Computed values

[rev-vdW-DF2] CHCHO/Mo(111) (remark: this method missed its lab check): formation energy (against CH4(g), H2O(g) and H2(g)) = 0.95 eV